Formula	Symmetry	Theory	Remark	Result
α-AgGaO2	R-3m	DFT-HSE06	-	HSE06 conduction-band complexity factor 1.1; minimum eigenvalue of the electron effective mass tensor at the HSE06 level 0.25 m_e; HSE06 electron effective mass along the heaviest direction 0.49 m_e; assured electron Fermi-surface complexity factor N_v*K* at the HSE06 level 1.1; assured electron DOS mass m_de calculated with the HSE06 hybrid functional 0.38 m_e; HSE06 minimum same-k energy spacing from the lowest conduction band to the next near the conduction band minimum (up to 5 eV) 4.62 eV
MoAg₂Cl₆	R3̄, no. 148	DFT-HSE06	without spin-orbit coupling	HSE06 conduction-band complexity factor 0.7; minimum eigenvalue of the electron effective mass tensor at the HSE06 level 1.52 m_e; HSE06 electron effective mass along the heaviest direction 1.83 m_e; minimum same-k energy spacing from the lowest conduction band to the next near the conduction band minimum in HSE06 2.97 eV; assured electron Fermi-surface complexity factor N_v*K* at the HSE06 level 0.7; assured electron DOS mass m_de calculated with the HSE06 hybrid functional 1.23 m_e